With r²SCAN, we obtain for ThAu2AlSi (P4/nmm) a bulk elastic modulus of 131 GPa.

Calculations on the (10-13) surface of TiWC2 (P63/mmc) with r²SCAN yield a work function Φ of 3.89 eV.

With r2SCAN+rVV10, we obtain for (H3O)NH4Ge2I6 (R3) a bulk elastic modulus of 13 GPa.

Calculations on ScAl3C3 (scandium aluminum carbide) (Pnma) with the study of doping limits (r2SCAN+rVV10, against HSE06's band edges) yield a p-type doping limit above the VBM of -0.26 eV and an n-type dopability limit below the conduction-band minimum (CBM) of -1.11 eV.

Calculations on Co2AlSi (cobalt aluminum silicide) (Fm-3m) with r²SCAN yield a magnetic moment of 0.31 μB per atom.

With r²SCAN, we obtain for RbBaZrNbO6 (R-3m) a mean atomic volume of 14.1 A^3/atom.

With r²SCAN, we obtain for Ca2TaSbO7 (P-4m2) a formation energy per atom of -2.83 eV/atom.

Calculations on the Zr-Ni compound Zr5Ni2 (P63/mmc) with r²SCAN yield a mean atomic volume of 19.4 A^3/atom.

Calculations on MnGaO3 (manganese gallium oxide) (C2/m) with r²SCAN yield a magnetic moment of 0.00 μB per atom.

Calculations on interstitial He in Ba4Sc2Hf2O11 (C2) with r²SCAN yield a He binding energy (one added atom) of -0.30 eV, an effective volume of one added helium atom of 1.2 Å³ and a change in the cell's net magnetic moment due to a single helium interstitial of 0.00 μ_B.

Calculations on a (102)-oriented surface of PtRuTe4 (platinum ruthenium telluride) (P21/c) with r2SCAN+rVV10 yield a surface formation energy of 0.67 J m-2.

Calculations on TiAl3-type TaGa3 with r2SCAN+rVV10 yield a modulus of rigidity (G) of 97 GPa and a modulus of elasticity of 240 GPa.

Calculations on a (0001)-oriented surface of Mg3Ti4N2 (magnesium titanium nitride) (P63/mmc) with r²SCAN yield a non-dissociative H2O adsorption energy with the r2SCAN functional of -0.40 eV.

With r2SCAN+rVV10, we obtain for PbTiSnO6 (lead titanium tin oxide) (P21/c) a modulus of rigidity (G) of 77 GPa and a modulus of elasticity of 202 GPa.

Calculations on ZrWTeO8 (P2) with r²SCAN yield a modulus of rigidity (G) of 55 GPa and a modulus of elasticity of 139 GPa.

With r2SCAN+U+rVV10, we obtain for a (010)-oriented Cu(O2)2 surface (Pnnm) a surface formation energy of 0.83 J m-2.

Calculations on Cu3SeCl2 (Imm2) with r²SCAN yield a mean atomic volume of 19.8 A^3/atom.

With r²SCAN, we obtain for K4SnF3 (potassium tin fluoride) (I-43m) a modulus of rigidity (G) of 12 GPa and a modulus of elasticity of 32 GPa.

With GGA-PBEsol, we obtain for a neutral vacant nitrogen site in LiHf2N3 (lithium hafnium nitride) (P-3m1) (N-rich) a formation energy E_f of 3.80 eV.

Calculations on MgSnO2(OH)2 (C2/m) with the RPA on parting layers (on PBEsol's orbitals, with r2SCAN+rVV10's spacing and relaxation) yield an exfoliation energy in the random phase approximation of 51.5 meV/Å².

With DD-r2SCANH with spin-orbit coupling, we obtain for Cs2K2PdTe2Cl2 (Pbam) a theoretical band-gap energy of 1.81 eV.

Calculations on ZrNbSi2SbSe (P4/nmm) with r²SCAN yield a crystal density of 6.61 g/cm³, an energy relative to competing phases of 12 meV/atom, a cohesion energy of 5.24 eV/atom and a density of states at the Fermi level of 0.16 per eV per atom.

With r²SCAN, we obtain for Ni4Cu2Be3Si3 (nickel copper beryllium silicide) (P-3m1) a modulus of rigidity (G) of 76 GPa and a modulus of elasticity of 203 GPa.

With r²SCAN, we obtain for the (130) surface of Pb3Hf2O10 (Pca21) a surface formation energy of 1.28 J m-2.